{"compound": "Fe9Au2Ga10", "space_group": "C2/m", "method": "PBE", "formation energy [eV per atom]": -0.14}
{"compound": "K2PtCl4", "space_group": "P4/mmm, No. 123", "lab value": "formation enthalpy -254.7 kcal/mol (298 K)", "method": "r2SCAN", "formation energy [eV per atom]": -1.58}
{"compound": "Tc2Al", "space_group": "I4/mmm, No. 139", "method": "PET-OMat-S (machine-learned potential)", "formation energy [eV per atom]": -0.40}
{"compound": "SrCuSb", "space_group": "F-43m, No. 216", "method": "PET-OMat-S (machine-learned potential)", "formation energy [eV per atom]": -0.53}
{"compound": "Hf4SO7", "space_group": "P1, No. 1", "method": "SevenNet-l3i5 (machine-learned potential)", "formation energy [eV per atom]": -3.17}
{"compound": "SrLaNi3O7", "space_group": "Cm", "method": "PBE+U", "formation energy [eV per atom]": -1.89}
{"compound": "La2LuAlO6", "space_group": "P4/mmm, No. 123", "method": "MACE-MPA-0 (machine-learned potential)", "formation energy [eV per atom]": -3.37}
{"compound": "TiHfGe2Si2", "space_group": "C2", "method": "rSCAN", "remark": "doubtful: it includes the strain energy of another functional's geometry", "formation energy [eV per atom]": -0.42}
{"compound": "beta′-ZnAg", "space_group": "Pm-3m", "lab value": "formation enthalpy -6.27 kJ/mol (β-brass (B2), 298 K)", "method": "SevenNet-0 (machine-learned potential)", "formation energy [eV per atom]": -0.05}
{"compound": "Al4SbAs3", "space_group": "P3m1", "method": "RPBE+D3", "formation energy [eV per atom]": -0.37}
{"compound": "ordered SnZr0.5Ti0.5O3", "space_group": "R3m, No. 160", "method": "PBEsol", "formation energy [eV per atom]": -2.46}
{"compound": "SnMoSe2Te2", "space_group": "P-6m2, No. 187", "method": "optB88-vdW", "formation energy [eV per atom]": -0.22}
{"compound": "Cs3BiSbCl9", "space_group": "P3m1, No. 156", "method": "PBE", "formation energy [eV per atom]": -1.50}
{"compound": "NaLaZr2O6", "space_group": "Cm", "method": "r2SCAN", "remark": "doubtful: it includes the strain energy of another functional's geometry", "formation energy [eV per atom]": -3.49}
{"compound": "ordered ZnSe0.5Te0.5", "space_group": "R3m, No. 160", "method": "SevenNet-l3i5 (machine-learned potential)", "formation energy [eV per atom]": -0.57}
{"compound": "WGeSi", "space_group": "Cm, No. 8", "method": "LDA", "formation energy [eV per atom]": -0.21}